amorphous oxide with a metal composition of In:Ga:Zn = 1:2:1, Ga atom (bonded to 5 O at 1.83 to 2.14 Å), undefected host, quenched structure no. 3 | r²SCAN (remark: such values missed their lab check; a learned potential made the glass) | gallium-71 quadrupolar coupling C_Q: -25.4 MHz | asymmetry ηQ of the quadrupole coupling tensor: 0.62
low-density amorphous InGaZnO4 (5.53 g/cm³), Ga atom (bonded to 4 O at 1.81 to 1.86 Å) (the 3rd highest in coupling of 3 such), undefected host, quenched structure no. 1 | r²SCAN (remark: such values missed their lab check; a learned potential made the glass) | gallium-71 quadrupolar coupling C_Q: 10.2 MHz | asymmetry ηQ of the quadrupole coupling tensor: 0.35
amorphous oxide with a metal composition of In:Ga:Zn = 1:3:2, Ga atom (with a share of the trapped electrons; neighbours O at 1.83, 1.86 and 1.92 Å; nearest metal Ga at 2.40 Å; 1.61 Å from the defect) at an O vacancy holding one H (charge -1; as H on metal; the missing O was bonded to 3 Ga; nearest metals Ga at 1.6 Å, Ga at 1.8 Å, Ga at 2.1 Å, Ga at 3.4 Å and Ga at 3.6 Å) | HSE06 on r2SCAN geometries (remark: such values missed their lab check; a learned potential made the glass; metals trap two of the electrons, and in HSE06 such forms are almost never as stable as charge +1) | gallium-71 quadrupolar coupling C_Q: -25.5 MHz | asymmetry ηQ of the quadrupole coupling tensor: 0.62
amorphous oxide with a metal composition of In:Ga:Zn = 2:1:1, Ga atom (bonded to 4 O at 1.82 to 1.89 Å), undefected host, quenched structure no. 4 | r2SCAN with semicore states (remark: such values missed their lab check; a learned potential made the glass) | gallium-71 quadrupolar coupling C_Q: 9.8 MHz